Computed values

Calculations on a polar o-phase (Pca21) Hf<sub>0.5</sub>Zr<sub>0.5</sub>O<sub>2</sub> (101) film with 8 layers of metal ions and vacuum on both sides (polar axis c, Hf and Zr in alternate planes, with 1 × (O replaced by 2 Cl) on each face per 37 Å² cell) with r2SCAN+rVV10 (remark: not checked against measurements; it may have no barrier to the lower form; only metastable) yield a separation of cation layers 7 and 8 (layer 1 at the face with positive polarization charge) of 1.671 Å.